Q: What does r2SCAN give for GeNd5Sb3 (space group P63/mcm) (remark: 4f moments left out)?
A: The net magnetization is 0.2 μ_B/atom.

Task: estimate the r2SCAN result for InScZr8 (space group P21/m).
Answer: net magnetization 0.0 μ_B/atom

Task: estimate the r2SCAN result for Hf2Os2CuAl2 (space group I4mm).
Answer: net magnetization 0.0 μ_B/atom

Task: estimate the HSE06 result for CsF2O2P (space group Imma).
Answer: net magnetization 0.0 μ_B/atom

Task: estimate the r2SCAN+rVV10 result for CsCu3Te2 (space group C2/m).
Answer: net magnetization 0.0 μ_B/atom

Task: estimate the r2SCAN result for AcGaGdIr3 (space group R3m) (remark: the magnetic order is undecided).
Answer: net magnetization 1.2 μ_B/atom

Task: estimate the r2SCAN+rVV10 result for CsTl4Cl5 (space group P4/mmm).
Answer: net magnetization 0.0 μ_B/atom

Task: estimate the r2SCAN+rVV10 result for KNi3Se6 (space group P-31m) (remark: the magnetic order is undecided).
Answer: net magnetization 0.1 μ_B/atom

Q: What does r2SCAN+rVV10 give for AlSiTe3 (space group R-3)?
A: The net magnetization is 0.0 μ_B/atom.

Task: estimate the r2SCAN result for AsO6Rb2V (space group P21).
Answer: net magnetization 0.0 μ_B/atom

Task: estimate the r2SCAN result for Hf2Ag (space group I4/mmm).
Answer: net magnetization 0.0 μ_B/atom

Task: estimate the r2SCAN+rVV10 result for CrCuLa2O6 (space group R-3).
Answer: net magnetization 0.1 μ_B/atom